Simulation summary

- the reaction AlH(Cp)* → Al(Cp)* + H* on Al-terminated Al3Ta(110): r²SCAN+rVV10//rev-vdW-DF2 (remark: the same calculation in rev-vdW-DF2 missed its lab check; the saddle is mainly another motion than the bond's breaking; the top lies below the separated reactants or products) transition-state energy relative to the adsorbed reactant 0.44 eV
- SiClOCH(CH<sub>3</sub>)<sub>2</sub>* → CH<sub>3</sub>CH(CH<sub>3</sub>)O* + SiCl* on Si-terminated C54-TiSi<sub>2</sub>(111): optB88-vdW//rev-vdW-DF2 (remark: the same calculation in rev-vdW-DF2 missed its lab check) transition-state energy relative to the adsorbed reactant 0.71 eV
- the reaction Mo((CH3)3CN)2(N(CH3)2)2* → Mo(CH3C(CH2)(CH3)N)((CH3)3CN)(N(CH3)2)2* + H* on Mo(110) precovered with 4.6 NH per nm², 1.75 nm² cell: rev-vdW-DF2 (remark: this method missed its lab check on clean surfaces' barriers) transition-state energy relative to the adsorbed reactant 0.76 eV, transition-state level on the energy profile, with the gas-phase reactant as zero -2.74 eV, change in transition-state energy from the clean surface, with both energies relative to the gas 1.18 eV
- Si<sub>2</sub>H<sub>6</sub>(ads) → SiH<sub>3</sub>SiH<sub>2</sub>(ads) + H(ads) on acetylacetonate-covered Ru(0001) (1.9 ligands/nm²), 1.59 nm² cell, acac: acetylacetonate: rev-vdW-DF2 (remark: this method missed its lab check on clean surfaces' barriers; an adsorbate has partly split; it may split as it lands) transition-state energy relative to the adsorbed reactant 0.01 eV
- reaction cyclo[CH2CH2CH2CH2CH]* → cyclo[CH2CH2CH2CHCH]* + H* on Si-terminated ZrSi2(021) (axes c < a < b): optB88-vdW//rev-vdW-DF2 (remark: the same calculation in rev-vdW-DF2 missed its lab check) transition-state energy relative to the adsorbed reactant 1.46 eV
- the reaction CH3NH2* → CH3* + NH2* on Cu(111): optB88-vdW//rev-vdW-DF2 (remark: the same calculation in rev-vdW-DF2 missed its lab check) transition-state energy relative to the adsorbed reactant 2.25 eV, transition-state level on the energy profile, with the gas-phase reactant as zero 1.38 eV
- O<sub>2</sub>* dissociation to 2 O* on Rh(111) pre-covered with 4.0 Cl atoms/nm², simulation cell of 1.01 nm² in the surface plane: rev-vdW-DF2 (remark: this method missed its lab check on clean surfaces' barriers) transition-state energy relative to the adsorbed reactant 0.19 eV, reverse barrier referenced to the products adsorbed separately 2.39 eV, change in transition-state energy from the clean surface, with both energies relative to the gas 0.25 eV
- SiH<sub>3</sub>SiH<sub>2</sub>SiH<sub>2</sub>* decomposition to SiH<sub>2</sub>SiH<sub>2</sub>* + SiH<sub>3</sub>* on an Ni-terminated δ-Ni<sub>2</sub>Si(100) slab with axes labelled so that b < a < c: RPBE//rev-vdW-DF2 (remark: an adsorbate has partly split; an earlier saddle may be higher) transition-state energy relative to the adsorbed reactant 0.28 eV
- reaction CN* → C* + N* on Al-terminated θ-CuAl2(001): rev-vdW-DF2 (remark: this method missed its lab check; the surface itself rearranges) transition-state energy relative to the adsorbed reactant 1.42 eV
- elementary step MoO<sub>2</sub>Cl* → MoO<sub>2</sub>* + Cl* on β-Mo<sub>2</sub>N(001) (Mo/N termination): rev-vdW-DF2 (remark: this method missed its lab check) transition-state energy relative to the adsorbed reactant 0.51 eV
- reaction Ir(MeCp)(cod)* → Ir(cod)* + (MeCp)* on Ir(111), cod: 1,5-cyclooctadiene: rev-vdW-DF2 (remark: this method missed its lab check; the saddle is mainly another motion than the bond's breaking) transition-state energy relative to the adsorbed reactant 0.92 eV, transition-state level on the energy profile, with the gas-phase reactant as zero -0.38 eV
- the reaction acac* → CH3C(O)CHC(CH2)O* + H* on Si-terminated NiSi2(111), acac: acetylacetonate: rev-vdW-DF2 (remark: this method missed its lab check) transition-state energy relative to the adsorbed reactant 0.56 eV
- COH* → OH* + C* on Al-terminated Al<sub>3</sub>Ti(110): RPBE//rev-vdW-DF2 transition-state energy relative to the adsorbed reactant 0.50 eV
- decomposition of chemisorbed or physisorbed CH<sub>3</sub>NC(CH<sub>3</sub>)NCH<sub>2</sub> to surface-bound CH<sub>3</sub>NC(CH<sub>3</sub>)NCH and H on Al/Ni-terminated NiAl(110): r²SCAN+rVV10//rev-vdW-DF2 (remark: the same calculation in rev-vdW-DF2 missed its lab check) transition-state energy relative to the adsorbed reactant 0.68 eV, transition-state level on the energy profile, with the gas-phase reactant as zero -2.03 eV
- the reaction SiClI2* → SiI2* + Cl* on Si-terminated PtSi(011) (axes b < a < c): RPBE//rev-vdW-DF2 (remark: a bond is so stretched that an adsorbate may be little more than its pieces; an earlier saddle may be higher; further bonds break past the saddle) transition-state energy relative to the adsorbed reactant 0.09 eV
- the reaction CH3C(CH3)N* → CH3C(CH2)N* + H* on Co/Si-terminated CoSi(100): optB88-vdW//rev-vdW-DF2 (remark: the same calculation in rev-vdW-DF2 missed its lab check) transition-state energy relative to the adsorbed reactant 1.00 eV
- SiH<sub>2</sub>F* → SiH<sub>2</sub>* + F* on the Si-terminated CoSi<sub>2</sub>(111) surface: RPBE//rev-vdW-DF2 transition-state energy relative to the adsorbed reactant 0.46 eV
- reaction SiCl4* → SiCl3* + Cl* on Si-terminated tetragonal MoSi2(112) precovered with 3.2 CH per nm², simulation cell of 1.24 nm² in the surface plane: RPBE//rev-vdW-DF2 (remark: the saddle is mainly another motion than the bond's breaking; the reactant is unbound in this method, so this means little) transition-state energy relative to the adsorbed reactant 0.58 eV
- decomposition of chemisorbed or physisorbed TiHNF to surface-bound TiNF and H on N/Ti-terminated TiN(100): optB88-vdW//rev-vdW-DF2 (remark: the same calculation in rev-vdW-DF2 missed its lab check) transition-state energy relative to the adsorbed reactant 1.71 eV
- CCCCC* → CCC* + C2* on Al/Ir-terminated IrAl(110): r²SCAN+rVV10//rev-vdW-DF2 (remark: the same calculation in rev-vdW-DF2 missed its lab check) transition-state energy relative to the adsorbed reactant 1.20 eV
- SiH<sub>3</sub>Cl* → SiH<sub>2</sub>Cl* + H* on W(110): r²SCAN+rVV10//rev-vdW-DF2 (remark: the same calculation in rev-vdW-DF2 missed its lab check; it probably has a faster way to split) transition-state energy relative to the adsorbed reactant 0.02 eV, transition-state level on the energy profile, with the gas-phase reactant as zero -3.20 eV
- decomposition of surface-bound Ru(PF<sub>3</sub>)<sub>2</sub> to surface-bound Ru(PF<sub>3</sub>) and PF<sub>3</sub> on aluminum-terminated RuAl(100): RPBE//rev-vdW-DF2 transition-state energy relative to the adsorbed reactant 1.79 eV
- dissociation of cyclo[C(CHCH<sub>2</sub>)CHCHCHCH]* into cyclo[C(CHCH<sub>2</sub>)CCHCHCH]* and H* on the Si-terminated IrSi(011) surface (axes b < a < c): RPBE//rev-vdW-DF2 transition-state energy relative to the adsorbed reactant 1.03 eV
- the reaction Al(Me-amd)I* → Al(Me-amd)* + I* on Al/Sc-terminated Al3Sc(111), Me-amd: N,N'-dimethylacetamidinate: rev-vdW-DF2 (remark: this method missed its lab check) transition-state energy relative to the adsorbed reactant 0.15 eV